DFT results

Crystal  Symmetry  Functional  Result
NaPd3Ge2  Imma  r²SCAN  average net Bader charge per Na atom 0.84 e; average net Bader charge per Pd atom -0.42 e; average net Bader charge per Ge atom 0.21 e
Rb2Cr2SnSe6  C2/m  r2SCAN+rVV10  energy separation to the next valence band of the same spin 0.00 eV